Simulation summary

r2SCAN+rVV10 run on CsTiPSe₅ [P-1] finished: mean Bader charge on cesium atoms = 0.80 e, mean Bader charge on titanium atoms = 1.72 e, mean Bader charge on phosphorus atoms = 0.51 e, mean Bader charge on selenium atoms = -0.61 e